DFT results

When Ru₅InSi₄ [P4/mmm] is calculated with r2SCAN meta-GGA, the product of resistivity and electron mean free path along the least favourable axis is 31.8 ×10⁻¹⁶ Ω m².
We ran r2SCAN meta-GGA on BaGeB₂Se₆ [P1] and found that its magnitude of C_Q(Ge) is 10.2 MHz and its frequency of the uppermost Ge NQR line is 1.67 MHz.
When the 237Np Mössbauer resonance in BaMnNpO₅ [C2/c] is calculated with r2SCAN meta-GGA, the Np isomer shift relative to NpAl₂ is -58 mm/s.
When Sc2GeS4 [Pnma] is calculated with r2SCAN meta-GGA, the effective mass of electrons is 0.84 m0.
We ran r2SCAN meta-GGA on LiCoGe [P4/nmm] and found that its electron occupation of the 3d subshell per cobalt atom is 8.0, its occupied Co 3d band centre relative to E_F is -1.52 eV, its electron occupation of the 4s subshell per germanium atom is 1.5, its occupied Ge 4s band centre relative to E_F is -8.66 eV, its electron occupation of the 4p subshell per germanium atom is 3.2 and its occupied Ge 4p band centre relative to E_F is -2.86 eV.
When TiAl [I4₁/amd] is calculated with r2SCAN meta-GGA, the real permittivity ε′ at 633 nm is 2.8 and the ε″(633 nm) is 22.
We ran r2SCAN meta-GGA on PdPt7Si2 [I4/mmm] and found that its ratio of absorption cross-section to particle volume for a small sphere suspended in water at wavelengths of 400 to 700 nm is 16 μm²/μm³ and its ratio of absorption cross-section to particle volume for a small sphere suspended in water at wavelengths of 700 to 1350 nm is 4.3 μm²/μm³.
We ran HSE06 hybrid DFT on AgNi₃O₂F₆ [P3̄m1] and found that its theoretical smallest direct gap is 0.67 eV.
When In₁₁Sn [P6/mmm] is calculated with r2SCAN meta-GGA, the plasma energy is 8.20 eV, the √⟨v_F²⟩ is 12.5 ×10⁵ m/s, the resistivity–mean free path product (ρλ) is 9.56 ×10⁻¹⁶ Ω m², the ω_p,min is 7.73 eV, the ω_p,max is 8.43 eV and the ρ_0λ along the best axis is 9.32 ×10⁻¹⁶ Ω m².
We ran HSE06 hybrid DFT on Cs₃NaSc₂Cl₉ [P3̄m1] and found that its maximum magnitude of the atomic-sphere moment μ(Sc) is 0.33 μ_B.
We ran r2SCAN meta-GGA on Ti₃V₃Sn₂ [Pmm2] and found that its magnetic moment per atom is 0.0 μB/atom.
When Na₂CeInS₄ [P2/m] is calculated with r2SCAN meta-GGA, the formation energy per atom is -1.6 eV per atom.
When In₂S [P31m] is calculated with HSE06 hybrid DFT, the theoretical E_g (with SOC) is 0.00 eV.
When RuOsSb₄ [P2/m] is calculated with r2SCAN meta-GGA, the average Ru Bader charge is -0.39 e, the average Os Bader charge is -0.58 e and the average Sb Bader charge is 0.24 e.
We ran r2SCAN meta-GGA on Y₅Rh₄Au [P4/mmm] and found that its formation energy per atom is -0.9 eV per atom.
We ran r2SCAN meta-GGA on Ca4ZrPd5 [P4/mmm] and found that its Ca 3d PDOS at E_F (states/eV/Ca atom) is 0.27, its Zr 4d PDOS at E_F (states/eV/Zr atom) is 0.98 and its Pd 4d PDOS at E_F (states/eV/Pd atom) is 0.15.